First-principles data

Q: What does DFT-r2SCAN give for Ga2V4O9 (P-3c1, no. 165)?
A: The largest atomic moment is 1.49 μB, the magnetisation is 0.00 T and the lead of parallel spins over the best other order is -15 meV per magnetic atom.

Q: What does band alignment (HSE06, as a correction to r2SCAN+rVV10) give for the (001) surface plane of GeS2 (P4_2/nmc, no. 137)?
A: The limiting barrier from rutile TiO2 by HSE06 is -1.95 eV, the barrier for holes from rutile TiO2 by HSE06 is -1.95 eV and the barrier for electrons from rutile TiO2 by HSE06 at the most stable face is 0.91 eV.

Q: What does HSE06, as a correction to r2SCAN+rVV10 give for the (112) surface plane of scheelite-type NaBiW2O8 (I-4, no. 82)?
A: The ionisation energy by HSE06 is 7.95 eV and the electron affinity by HSE06 at the most stable face is 3.76 eV.

Task: estimate the DFT-r2SCAN result for CaCu5-type GdFe5.
Answer: shear modulus 63 GPa and Young's modulus 160 GPa

Q: What does r2SCAN, averaged at 300 K, over all directions give for RbLaSiS4 (Pnma, no. 62)?
A: The mean hole mass is 0.99 mₑ.

Task: estimate the DD-RSH-CAM, as a correction to r2SCAN+rVV10 result for the (110) surface plane of chalcopyrite CuGaTe2 (I-42d, no. 122).
Answer: ionisation energy by DD-RSH-CAM 5.30 eV and electron affinity by DD-RSH-CAM 3.38 eV

Task: estimate the r2SCAN+rVV10 result for CaZrBi (P4/nmm, no. 129).
Answer: net magnetic moment 0.00 μB per atom

Task: estimate the DFT-HSE06 result for K2B2Se7 (C2/c, no. 15).
Answer: theoretical band gap 2.71 eV

Q: What does DFT-r2SCAN give for AgCuAl2S4 (I-42m)?
A: The bulk modulus is 81 GPa.

Q: What does DFT-HSE06 give for Ga2SeO6 (P4_2/mnm, no. 136)?
A: The theoretical least direct gap is 2.42 eV and the theoretical band gap with spin-orbit coupling is 2.42 eV.

Task: estimate the DFT-r2SCAN result for LaLuO3 (Pnma, no. 62).
Answer: density 8.16 g/cm³, energy above competing phases -10 meV/atom and cohesive energy 7.11 eV/atom

Q: What does r2SCAN+U give for the (100) surface plane of rocksalt NiO?
A: The surface energy is 1.14 J/m².

Q: What does HSE06+D3 give for Bi2OSe2 (R-3m)?
A: The volume is 22.8 Å³ per atom.

Task: estimate the r2SCANh result for Sr7PbNb16O32 (Cm, no. 8).
Answer: net magnetic moment 0.00 μB per atom

Task: estimate the DFT-r2SCAN result for CaSnSe2 (P4/mmm, no. 123).
Answer: formation energy -1.37 eV per atom

Task: estimate the DFT-r2SCAN result for the (10-10) surface plane of Zr6CoBi2 (P-62m, no. 189) (nonmagnetic calculation).
Answer: surface energy 1.32 J/m²

Task: estimate the DFT-r2SCAN result for antifluorite Ca2Ge.
Answer: density 2.75 g/cm³, energy above competing phases -75 meV/atom and cohesive energy 3.41 eV/atom

Task: estimate the DFT-r2SCAN result for the (120) surface plane of wurtz-stannite Cu2CdSiSe4.
Answer: surface energy 0.23 J/m²

Task: estimate the r2SCAN+rVV10 result for quadruple perovskite YCu3Cr4O12.
Answer: density-of-states mass of the electrons 2.67 mₑ, density-of-states mass of the holes 4.92 mₑ, electrons' least distance to the next band, among the states near their edge 0.00 eV, electron mass in the lightest direction 1.42 mₑ, electron mass in the heaviest direction 1.42 mₑ and distance from the electrons' edge to the other spin's 0.00 eV

Task: estimate the DFT-r2SCAN result for Zr2CoAs (P21/m).
Answer: bulk modulus 137 GPa

Q: What does DFT-r2SCAN give for a neutral Zn vacancy in NdZn3As3 (Ama2) (remark: 4f moments left out)?
A: The change of the net moment by a vacancy is 0.00 μB.

Q: What does DFT-r2SCAN give for the (101) surface plane of TiBi2 (I4/mcm, no. 140)?
A: The work function is 4.09 eV.

Task: estimate the DFT-r2SCAN result for the (112) surface plane of Mg2MnGa3 (Cmcm, no. 63).
Answer: adsorption energy of whole NH3 in r2SCAN -1.01 eV

Q: What does r2SCANh give for Sr16Y7Bi8TiO48 (P1, no. 1) (remark: the magnetic order is undecided)?
A: The largest atomic moment is 0.16 μB and the magnetisation is 0.01 T.